Simulation summary

clean Rh(111) single-crystal surface, ordered monolayer of the amine C12H27N (R-NH2 → RNH2*, R = dodecyl) by rev-vdW-DF2 (remark: this kind of calculation missed its lab check) → molecular areal density of lowest energy per molecule (candidates 4.02, 4.6 and 5.36) 4.02 molecules/nm²
bare Cu(100), ordered monolayer of the thiol C11H22S (R-SH → RS* + ½ H2, R = undec-10-enyl) by r2SCAN+rVV10 on rev-vdW-DF2 geometries (remark: this kind of calculation missed its lab check; without the metal adatoms that real thiolates bind) → molecular areal density of lowest energy per molecule (candidates 3.94, 4.51 and 5.26) 3.94 molecules/nm²
bare Al(111), ordered monolayer of the sulfonic acid C12H26O3S (R-SO3H → RSO3* + ½ H2, R = dodecyl) by r2SCAN+rVV10 on rev-vdW-DF2 geometries (remark: this kind of calculation missed its lab check) → molecular areal density of lowest energy per molecule (candidates 3.63, 4.15 and 4.84) 3.63 molecules/nm²
clean RuAl(110) surface, ordered monolayer of the thiol C7H8S (R-SH → RS* + ½ H2, R = benzyl) by optB88-vdW on rev-vdW-DF2 geometries (remark: this kind of calculation missed its lab check; r2SCAN+rVV10's magnetism here may be an artefact; at one density or more, a ring has leant over, and binds through its carbons) → most favorable packing density by energy per molecule (3.19 or 3.99) 3.19 molecules/nm²
clean RuO₂(110) surface, ordered monolayer of the phosphonic acid C6H7O3P (R-PO(OH)2 → RPO3H* + H*, R = phenyl, H* on a surface anion) by BEEF-vdW on rev-vdW-DF2 geometries (remark: this kind of calculation missed its lab check; r2SCAN+rVV10's magnetism here may be an artefact; at one density or more, not every molecule is bonded to the surface; at one density or more, protons moved, so the layer isn't quite the equation's product; at one density or more, without spin, though the layer may be magnetic) → molecular areal density of lowest energy per molecule (candidates 2.55, 3.4 and 5.1) 2.55 molecules/nm²
clean Mo(110) single-crystal surface, ordered monolayer of the thiol C11H25NS (R-SH → RS* + ½ H2, R = 11-aminoundecyl) by BEEF-vdW on rev-vdW-DF2 geometries (remark: this kind of calculation missed its lab check) → molecular areal density of lowest energy per molecule (candidates 3.58, 4.09 and 4.77) 3.58 molecules/nm²
bare WC(0001), ending in W, ordered monolayer of the carboxylic acid C5H10O2 (R-COOH → RCOO* + ½ H2, R = butyl) by r2SCAN+rVV10 on rev-vdW-DF2 geometries (remark: this kind of calculation missed its lab check; at one density or more, a carboxylate has bent over, and binds through its carbon too) → molecular areal density of lowest energy per molecule (candidates 3.9, 4.55 and 5.47) 5.47 molecules/nm²
bare (001)-oriented monoclinic ZrO₂ surface, ordered monolayer of the phosphonic acid C10H6F17O3P (R-PO(OH)2 → RPO3H* + H*, R = 1H,1H,2H,2H-perfluorodecyl, H* on a surface anion) by BEEF-vdW on rev-vdW-DF2 geometries (remark: this kind of calculation missed its lab check; at one density or more, protons moved, so the layer isn't quite the equation's product; at one density or more, includes a rearrangement of the surface; at one density or more, the reference surface relaxed to a lower form) → molecular areal density of lowest energy per molecule (candidates 1.86, 2.48 and 3.73) 1.86 molecules/nm²
bare tetragonal SrTiO3(001), SrO-ended, ordered monolayer of the phosphonic acid C18H39O3P (R-PO(OH)2 → RPO3H* + H*, R = octadecyl, H* on a surface anion) by BEEF-vdW on rev-vdW-DF2 geometries (remark: this kind of calculation missed its lab check; at one density or more, protons moved, so the layer isn't quite the equation's product; at one density or more, includes a rearrangement of the surface) → molecular areal density of lowest energy per molecule (candidates 2.2, 3.3 and 4.95) 2.20 molecules/nm²
clean W(110) single-crystal surface, ordered monolayer of the carboxylic acid C9H18O2 (R-COOH → RCOO* + ½ H2, R = octyl) by BEEF-vdW on rev-vdW-DF2 geometries (remark: this kind of calculation missed its lab check; at one density or more, a carboxylate has bent over, and binds through its carbon too) → molecular areal density of lowest energy per molecule (candidates 3.54, 4.04 and 4.72) 3.54 molecules/nm²
clean Ag(111) single-crystal surface, ordered monolayer of the phosphonic acid C6H2F5O3P (R-PO(OH)2 → RPO3H* + ½ H2, R = pentafluorophenyl) by r2SCAN+rVV10 on rev-vdW-DF2 geometries (remark: this kind of calculation missed its lab check) → molecular areal density of lowest energy per molecule (candidates 2.78, 3.47 and 3.97) 3.97 molecules/nm²
bare w-ZnO(101̄0), ordered monolayer of the amine C4H11N (R-NH2 → RNH2*, R = butyl) by r2SCAN+rVV10 on rev-vdW-DF2 geometries (remark: this kind of calculation missed its lab check) → molecular areal density of lowest energy per molecule (candidates 2.98, 3.98 and 4.47) 2.98 molecules/nm²
bare (001) face of tetragonal W₂N adopting the β-Mo₂N structure, ordered monolayer of the amine C4H11N (R-NH2 → RNH2*, R = butyl) by r2SCAN+rVV10 on rev-vdW-DF2 geometries (remark: this kind of calculation missed its lab check) → most favorable packing density by energy per molecule (3.64 or 5.46) 3.64 molecules/nm²
bare ZrN(100), ordered monolayer of the carboxylic acid C19H38O2 (R-COOH → RCOO* + ½ H2, R = octadecyl) by r2SCAN+rVV10 on rev-vdW-DF2 geometries (remark: this kind of calculation missed its lab check) → molecular areal density of lowest energy per molecule (candidates 3.18, 3.82 and 4.77) 3.82 molecules/nm²
clean Pt(111) single-crystal surface, ordered monolayer of the phosphonic acid C12H27O3P (R-PO(OH)2 → RPO3H* + ½ H2, R = dodecyl) by optB88-vdW on rev-vdW-DF2 geometries (remark: this kind of calculation missed its lab check; at one density or more, includes a rearrangement of the surface) → molecular areal density of lowest energy per molecule (candidates 3.75, 4.28 and 5) 3.75 molecules/nm²
clean Ir(111) single-crystal surface, ordered monolayer of the amine C18H39N (R-NH2 → RNH2*, R = octadecyl) by BEEF-vdW on rev-vdW-DF2 geometries (remark: this kind of calculation missed its lab check) → molecular areal density of lowest energy per molecule (candidates 3.93, 4.49 and 5.24) 3.93 molecules/nm²
clean MgO(100) surface, ordered monolayer of the carboxylic acid C13H26O2 (R-COOH → RCOO* + H*, R = dodecyl, H* on a surface anion) by rev-vdW-DF2 (remark: this kind of calculation missed its lab check) → molecular areal density of lowest energy per molecule (candidates 3.25, 3.79 and 4.55) 4.55 molecules/nm²
clean Co(0001) single-crystal surface, ordered monolayer of the carboxylic acid C12H22O2 (R-COOH → RCOO* + ½ H2, R = undec-10-enyl) by r2SCAN+rVV10 on rev-vdW-DF2 geometries (remark: this kind of calculation missed its lab check) → molecular areal density of lowest energy per molecule (candidates 3.81, 4.76 and 5.44) 4.76 molecules/nm²
clean Ni(111) single-crystal surface, ordered monolayer of the phosphonic acid C6H7O3P (R-PO(OH)2 → RPO3* + H2, R = phenyl) by optB88-vdW on rev-vdW-DF2 geometries (remark: this kind of calculation missed its lab check) → molecular areal density of lowest energy per molecule (candidates 3.21, 3.85 and 4.81) 3.85 molecules/nm²
clean GaN(101̄0) surface, ordered monolayer of the carboxylic acid C13H23F3O2 (R-COOH → RCOO* + H*, R = 12,12,12-trifluorododecyl, H* on a surface anion) by rev-vdW-DF2 (remark: this kind of calculation missed its lab check) → molecular areal density of lowest energy per molecule (candidates 2.43, 3.04 and 4.06) 3.04 molecules/nm²
bare Ru(0001), ordered monolayer of the thiol C6H5F9S (R-SH → RS* + ½ H2, R = 1H,1H,2H,2H-perfluorohexyl) by rev-vdW-DF2 (remark: this kind of calculation missed its lab check) → molecular areal density of lowest energy per molecule (candidates 2.27, 2.65 and 3.17) 2.65 molecules/nm²
bare Re(0001), ordered monolayer of the amine C18H39N (R-NH2 → RNH2*, R = octadecyl) by optB88-vdW on rev-vdW-DF2 geometries (remark: this kind of calculation missed its lab check) → molecular areal density of lowest energy per molecule (candidates 3.81, 4.36 and 5.08) 3.81 molecules/nm²
clean rutile TiO₂(110) slab, ordered monolayer of the carboxylic acid C13H10O2 (R-COOH → RCOO* + H*, R = biphenyl-4-yl, H* on a surface anion) by r2SCAN+rVV10 on rev-vdW-DF2 geometries (remark: this kind of calculation missed its lab check; sensitive to the slab's thickness; at one density or more, not every molecule is bonded to the surface; at one density or more, protons moved, so the layer isn't quite the equation's product) → molecular areal density of lowest energy per molecule (candidates 2.61, 3.49 and 5.23) 2.61 molecules/nm²
clean Au(111) single-crystal surface, ordered monolayer of the alcohol C4H10O (R-OH → RO* + ½ H2, R = butyl) by optB88-vdW on rev-vdW-DF2 geometries (remark: this kind of calculation missed its lab check; without the herringbone reconstruction) → molecular areal density of lowest energy per molecule (candidates 3.92, 4.58 and 5.49) 4.58 molecules/nm²
clean Ta(110) single-crystal surface, ordered monolayer of the phosphonic acid C8H19O3P (R-PO(OH)2 → RPO3* + H2, R = octyl) by rev-vdW-DF2 (remark: this kind of calculation missed its lab check) → molecular areal density of lowest energy per molecule (candidates 3.72, 4.35 and 5.21) 3.72 molecules/nm²
bare β-Ga2O3(010), ordered monolayer of the carboxylic acid C19H38O2 (R-COOH → RCOO* + H*, R = octadecyl, H* on a surface anion) by rev-vdW-DF2 (remark: this kind of calculation missed its lab check) → molecular areal density of lowest energy per molecule (candidates 1.46, 2.91 and 4.37) 1.46 molecules/nm²
clean rutile SnO₂(110) slab, ordered monolayer of the alcohol C18H38O (R-OH → RO* + H*, R = octadecyl, H* on a surface anion) by optB88-vdW on rev-vdW-DF2 geometries (remark: this kind of calculation missed its lab check; sensitive to the slab's thickness; at one density or more, protons moved, so the layer isn't quite the equation's product) → molecular areal density of lowest energy per molecule (candidates 2.33, 3.11 and 4.66) 2.33 molecules/nm²
bare rutile GeO2(110), ordered monolayer of the phosphonic acid C12H27O3P (R-PO(OH)2 → RPO3H* + H*, R = dodecyl, H* on a surface anion) by r2SCAN+rVV10 on rev-vdW-DF2 geometries (remark: this kind of calculation missed its lab check; sensitive to the slab's thickness; at one density or more, not every molecule is bonded to the surface; at one density or more, a proton has passed between the heads, so the equation gives their average form) → molecular areal density of lowest energy per molecule (candidates 2.8, 3.74 and 4.2) 2.80 molecules/nm²
hydrogen-terminated germanium (111) surface with a single hydrogen atom on every outermost germanium atom, ordered monolayer of the alkene C14H28 (Ge-H* + R-CH=CH2 → Ge-CH2CH2R*, R = dodecyl) by BEEF-vdW on rev-vdW-DF2 geometries (remark: this kind of calculation missed its lab check) → most favorable packing density by energy per molecule (3.61 or 4.81) 3.61 molecules/nm²
adsorbate-free α-Al₂O₃(11̄02), ordered monolayer of the alcohol C18H38O (R-OH → RO* + H*, R = octadecyl, H* on a surface anion) by r2SCAN+rVV10 on rev-vdW-DF2 geometries (remark: this kind of calculation missed its lab check) → most favorable packing density by energy per molecule (2.74 or 4.11) 4.11 molecules/nm²
H-passivated diamond(111) surface, with every outermost C atom capped by one H, ordered monolayer of the alkyne C10H18 (C-H* + R-C≡CH → C-CH=CHR*, R = octyl) by BEEF-vdW on rev-vdW-DF2 geometries (remark: this kind of calculation missed its lab check) → molecular areal density of lowest energy per molecule (candidates 3.65, 4.56 and 5.21) 3.65 molecules/nm²